Calculated properties

LC-ωPBE predicts that Ba2Ti2SnO8 [C2/m] has a computed smallest direct gap of 10.05 eV. LDA predicts that Cu6ZnO8 [Fm-3m] has a density of states within about 0.4 eV of the Fermi level of 0.472 states/eV per atom. r²SCAN+D3(BJ) gives tetragonal BiOBr (-4.5% biaxial strain in the (001) plane) an electron effective mass of 0.38 electron masses. MACE-MPA-0 (machine-learned potential) gives ZrRu2Si3 [I4/mmm] a shear modulus (Hill average) of 34.38 GPa, a Young's modulus (Hill average) of 95.42 GPa, an elastic constant C11 of 208.8 GPa, an elastic constant C12 of 81.68 GPa, an elastic constant C13 of 120.9 GPa and an elastic constant C33 of 221.8 GPa. PBEsol+DMFT predicts that NiZn2O4 [Imma] (-1.5% biaxial strain in the (010) plane) has a largest lasting moment of a d shell in the paramagnet of 0.310 μB, a largest instantaneous moment of a d shell of 1.235 μB and a mass enhancement of the quasiparticles of 1.268. HSE06 predicts that RbKP6 [I422] has a volume of 34 Å³ per atom. LAK predicts that PdF2 [Pa-3] has a density of states within about 0.4 eV of the Fermi level of 0.748 states/eV per atom. r2SCAN gives MoFeCo4Al2 [R-3m] a volume of 12 Å³ per atom. MACE-MPA-0 (machine-learned potential) predicts that LaPtAlGe [Cmcm] (+2% uniaxial strain along [010]) has a volume of 21 Å³ per atom. PBEsol predicts that La2CuSn6 [Amm2] (+3% biaxial strain in the (001) plane) has a volume of 27 Å³ per atom. HSE03 predicts that PdFeCo6 [Cmmm] has a magnetic moment of 2.0 μB per atom. PET-OMAD-S (machine-learned potential) gives CdNb2O6 [C2/m] (-1.2% biaxial strain in the (001) plane) an energy relative to the unstrained cell of 2.678 meV/atom and a mean in-plane stress, positive in tension of -2.650 GPa. PET-OMat-S+D3(BJ) (machine-learned potential) gives ZrTi2Pt2NiGe3 [P1] (P1 order with 56% unlike pairs) a formation energy of -0.8 eV per atom. PET-OMAD-S+D3(BJ) (machine-learned potential) predicts that HfW2O8 [P-3m1] has a volume of 16 Å³ per atom. MACE-MPA-0 (machine-learned potential) gives Ti5TaSb2 [P-4m2] (+2% uniaxial strain along [001], other dimensions held) an energy relative to the unstrained cell of 5.301 meV/atom and a uniaxial stress, positive in tension of 4.697 GPa. r2SCAN predicts that ScRuZn5 [P4/mmm] has a formation energy of -0.1 eV per atom. DD-RSH-CAM gives Au3NbSe3Te [R3m] an onset of strong absorption (10 per μm) of 2.669 eV, a reflectance at 589 nm of 27.81 %, a refractive index at 589 nm of 3.231, an extinction coefficient at 589 nm of 0.000, a refractive index at 193 nm of 1.771 and an extinction coefficient at 193 nm of 1.491. r2SCAN predicts that Fe2CrCSn [P4/mmm] has an elastic constant C13 of 45.15 GPa, an elastic constant C33 of 252.3 GPa, an elastic constant C44 of 19.00 GPa, a largest spin moment on one atom of 2.181 μB and a Poisson's ratio (Hill average) of 0.324. HSE06 gives K6Fe2O5 [Cm] (-0.8% uniaxial strain along [001]) a computed band gap of 2.7 eV. PET-OMat-S (machine-learned potential) predicts that VNiGa [P6_3/mmc] has a shear modulus (Hill average) of 72.01 GPa, a Young's modulus (Hill average) of 188.6 GPa, an elastic constant C11 of 293.1 GPa, an elastic constant C12 of 129.9 GPa, an elastic constant C13 of 96.70 GPa and an elastic constant C33 of 261.2 GPa. PBEsol predicts that Sc3Ga2Al2N7 [R3m] (+2.4% uniaxial strain along [11-20], other dimensions held) (remark: doubtful) has an electron effective mass of 0.38 electron masses. PET-OMat-S (machine-learned potential) predicts that Cr4AgCdSe8 [F-43m] has a bulk modulus of 64 GPa. r²SCAN+rVV10 gives TaPt4Se10 [C2/m] a volume of 22 Å³ per atom. LDA gives TiCo4Cu [F-43m] a density of states within about 0.2 eV of the Fermi level of 1.388 states/eV per atom, a spin polarisation near the Fermi level of -58.79 % and a largest spin moment on one atom of 1.003 μB.